First-principles data

formula & space group & system & theory & result \\
\hline
Y$_{2}$VO$_{5}$ & C2/c & - & revM11 & theoretical gap between filled and empty levels 9.426 eV; largest spin moment on one atom 0.923 μB \\
Cd$_{2}$HgO$_{3}$ & R$\bar{3}$m & (11$\bar{2}$0) surface, 6.8 Å film & DFT-HSE06 & surface energy 0.6 J/m² \\
Tl5Br4I & I4/mmm & - & DFT-r2SCAN & formation energy -1.0 eV per atom \\
Ti$_{2}$Cu$_{3}$Ga & P2/m & - & vdW-DF-C09 & density of states within about 0.4 eV of the Fermi level 0.987 states/eV per atom; spin polarisation near the Fermi level 5.43 %; largest spin moment on one atom 0.604 μB \\